intermetallic RuNiZnGa [F-43m] by rVV10 → lowest zone-centre optic mode frequency (negative when imaginary) 177.2 cm-1
In2GaSbAs2 [I-4m2] by GGA-PBEsol → lowest zone-centre optic mode frequency (negative when imaginary) 38.55 cm-1, average lattice thermal conductivity at 300 K 7.841 W m-1 K-1, lattice thermal conductivity perpendicular to the c axis at 300 K 8.787 W m-1 K-1, κph ∥ c at 300 K 5.950 W m-1 K-1, isotropic average of the lattice thermal conductivity tensor at 300 K in the absence of isotopic disorder 7.871 W m-1 K-1
Mo3S3Se2Te [Cm], -0.75% equibiaxial strain in (001) by r2SCAN+D3(BJ) → lowest zone-centre optic mode frequency (negative when imaginary) 98.57 cm-1
intermetallic Ni5Cu [P4/mmm] by MACE-MPA-0 (machine-learned potential) → lowest zone-centre optic mode frequency (negative when imaginary) 105.3 cm-1
lead tin sulfide PbSnS2 [Amm2] by rVV10 → lowest zone-centre optic mode frequency (negative when imaginary) -78.96 cm-1
PNO2F6 [C2/m] by SevenNet-0+D3(BJ) (machine-learned potential) → lowest zone-centre optic mode frequency (negative when imaginary) 15.71 cm-1
intermetallic LaIrCo2 [R-3m], cell parameters taken from LaFeCo2 by SevenNet-0 (machine-learned potential) → lowest zone-centre optic mode frequency (negative when imaginary) 51.84 cm-1
In5As2Sb3 [Imm2], -4.5% biaxial strain in the (001) plane by GGA-PBEsol → lowest zone-centre optic mode frequency (negative when imaginary) 26.67 cm-1